| crystal | symmetry | system | theory | result |
|---|---|---|---|---|
| Ti2ZrHfS8 | - | substitutional scandium impurity at the titanium site (ScTi) in a sheet, substituted fraction x = 1/6 | DFT-HSE06 | computed widest gap near the Fermi level 1.364 eV; computed gap between filled and empty levels 0.000 eV |
| trigonal PdLiRbF6 | P312, #149 | neutral hydrogen interstitial (H_i), relative to the pure elements, supercell of 27 atoms | DFT-PBEsol | formation energy -0.56 eV |
| tetragonal silver aluminum oxide | I-42d, #122 | (110)-oriented surface, 8.7 Å slab | DFT-PBEsol | ionization potential 6.09 eV |
| PdSe2 | Pa-3 | In substituting for Pd, 1 in 8 | DFT-PBEsol | substitution energy 0.35 eV |